First-principles data

baddeleyite (ZrO2), Zn(Zr), -1 charge state, S = 1/2, symmetry close to C1
functional: DD-PBE0 on HSE06 geometries
remark: this charge is never the stable one
net spin magnetization summed over all O sites: 1.03 electrons
net spin magnetization summed over all Zn sites: 0.01 electrons
net spin magnetization summed over all Zr sites: -0.03 electrons

rutile (TiO2), Ru(Ti), spin-1/2 center with charge +3, near-Cs symmetry
functional: DFT-HSE06
net spin magnetization summed over all O sites: 0.21 electrons
net spin magnetization summed over all Ru sites: 0.75 electrons
net spin magnetization summed over all Ti sites: 0.04 electrons

tetragonal rutile SnO2, Zn(Sn), spin-1/2 center with charge -1, near-Cs symmetry
functional: DFT-HSE06
net spin magnetization summed over all O sites: 1.02 electrons
net spin magnetization summed over all Sn sites: -0.01 electrons
net spin magnetization summed over all Zn sites: 0.00 electrons

zircon (ZrSiO4), V(O), spin-1/2 center with charge +1, near-Cs symmetry
functional: r2SCAN on HSE06 geometries
remark: this charge is never the stable one
net spin magnetization summed over all O sites: 0.34 electrons
net spin magnetization summed over all Si sites: 0.52 electrons
net spin magnetization summed over all Zr sites: 0.14 electrons